compound & system & theory & remark & E$_{TS}$ − E(gas-phase reactant) [eV] \\
\hline
the reaction SiH3N(C(CH3)(NCH3))(CH3)* → Me-amd* + SiH3* on Ru(0001) & Me-amd: N,N'-dimethylacetamidinate & r²SCAN+rVV10//rev-vdW-DF2 & the same calculation in rev-vdW-DF2 missed its lab check; it probably has a faster way to split; only an estimate, as no saddle converged; a reactant or product has no intact minimum & -3.36 \\
surface reaction N$_{2}$H$_{4}$(ads) → 2 NH$_{2}$(ads) on Mo(110) with CH$_{2}$CHCH$_{2}$ preadsorbed at a coverage of 2.7 nm⁻² & in-plane cell area 1.12 nm² & r²SCAN+rVV10//rev-vdW-DF2 & the same calculation in rev-vdW-DF2 missed its lab check on clean surfaces' barriers; any barrier to entering the layer is left out & -0.96 \\
BH$_{2}$OC(CF$_{3}$)(CHC(CF$_{3}$)(O))* → BHOC(CF$_{3}$)(CHC(CF$_{3}$)(O))* + H* on Ir(111) & - & RPBE//rev-vdW-DF2 & the saddle has no imaginary mode on a rigid slab; the barrier may be too low, as DFT didn't follow the whole path; the barrier may be far too high, as the path may not begin at the reactant's lowest pose & 0.66 \\
reaction Rh(cod)(Cp)* → Rh(cyclo[CCHCHCHCH])(cod)* + H* on Rh(111) precovered with 5.7 NH per nm² & 1.57 nm² cell, cod: 1,5-cyclooctadiene & RPBE//rev-vdW-DF2 & any barrier to entering the layer is left out & 1.77 \\
the reaction Si2H6* → SiH3SiH2* + H* on Si-terminated tetragonal MoSi2(112) precovered with 12.1 O per nm² & 1.24 nm² cell & rev-vdW-DF2 & this method missed its lab check on clean surfaces' barriers; the layer has a lower arrangement that the search missed; the surface itself rearranges; may include a further rebuilding of the surface & 0.54 \\